Mn3NbO8 (space group C2/m) | HSE06 hybrid DFT (remark: the magnetic order is undecided) | maximum local magnetic moment: 3.28 μB | μ_0M_s: 0.00 T | energy by which FM order is favored over the best competing order: -11 meV per magnetic atom
Rh₆Sn₅Bi(021) surface (space group P2₁/m) | r2SCAN meta-GGA | surface energy: 1.31 J/m2
CuCmO₂ (space group R-3m), temperature: 300, grain: 50 | Boltzmann equation in r²SCAN+U | r2SCAN+U BTE mode-averaged phonon linewidth normalized by frequency at room temperature: 3.84 % | proportion of κ_lat due to intermode phonon tunnelling at room temperature (Boltzmann transport, r²SCAN+U): 3.03 %
Ca₅VO₆ (space group C2/m) | Boltzmann equation in the hybrid HSE06 | avg. phonon linewidth/frequency (300 K, BTE, HSE06): 1.46 %
ZnGaGeN₃ (space group Cc) | HSE06 hybrid DFT | volume per atom: 11.4 Å³ per atom
CsCdIBr₂(201) surface (space group P4/mmm) | r2SCAN meta-GGA (remark: perhaps lowered by a distortion) | surface energy: 0.13 J/m2
Tl₂La₂Ag₄ThTe₈ (space group C2/m) | r2SCAN meta-GGA | magnetic moment: 0.00 μB/atom
Sn₃Ge₄Si (space group C2) | r²SCAN+rVV10 | ΔEf: 0.04 eV per atom
4H-AlN | G0W0 from r²SCAN | calculated min. direct gap (G0W0, incl. SOC): 6.32 eV | calculated offset of the smallest direct gap above the band gap in G0W0 with SOC: 0.21 eV
Ca₂Bi₂O₇ (space group Imma) | r2SCAN meta-GGA | volume per atom: 14.1 Å³ per atom
Y₄CoSc₃W₄O₂₄ (space group Cc) | r²SCAN+rVV10 | volume per atom: 11.7 Å³ per atom
CaB₂O₄(I) | HSE06 hybrid DFT | total (electronic + ionic) dielectric constant: 7.4
Cu₂Zn₃(AsO₄)₃ (space group C2/c), temperature: 300 | Boltzmann equation in r²SCAN+U (remark: without scattering by spins) | Tr(κph)/3 at room temperature from the phonon Boltzmann equation at the r2SCAN+U level: 2.22 W/(m·K) | smallest principal value of the lattice thermal conductivity tensor at room temperature from the Boltzmann transport equation with r²SCAN+U: 1.72 W/(m·K) | ratio of maximum to minimum directional lattice thermal conductivity at room temperature from the Boltzmann transport equation with r2SCAN+U: 1.71
La₃Bi₂Te₃ (space group P4/nmm) | DFT (PBEsol) | ΔEf: -1.33 eV per atom
MnNi₆Cu (space group Fm-3m) | DFT (PBEsol) | minimum eigenvalue of the electron-phonon resistivity tensor ρe-ph at room temperature: 7.62 μΩ-cm | mean spin polarisation of the phonon-limited current: 67 % | magnitude of the mean phonon-limited current spin polarization: 67 % | largest phonon-limited transport spin polarisation along any direction: 67 %
NiAs-type MgTe(20-23) surface | r²SCAN+rVV10 | surface energy: 0.56 J/m2